Computed values

compound  system  functional  remark  energy difference from the polar Pca2_1 film, E − E_film(Pca2_1) [meV per formula unit]
vacancy-compensated Gd-doped HfO2 (monoclinic, P21/c) with 6.25% Gd on cation sites and 1.56% vacancies on O sites  +3% biaxial strain relative to the polar phase's (001) plane, lowest-energy orientation for this phase, one Hf30Gd2O63 SQS cell  r2SCAN+rVV10  not checked against measurements  -95.5
tetragonal ZrO2 (P42/nmc)  epitaxial constraint: polar phase (011), biaxial strain +1%, orientation chosen by lowest energy for this phase  r2SCAN+rVV10  this method missed its lab check  38.0